Calculated properties

formula & space group & system & functional & true compressive stress (at 12% compressive strain) [GPa] & true compressive stress (at 14% compressive strain) [GPa] & true compressive stress (at 15.3% compressive strain) [GPa] & true compressive stress (at 15.8% compressive strain) [GPa] \\
\hline
WC & P-6m2, no. 187 & WC-type, uniaxial compression along [10-10], other stress components relaxed & GGA-PBEsol & 88.6 & 101.6 & 103.9 & 103.7 \\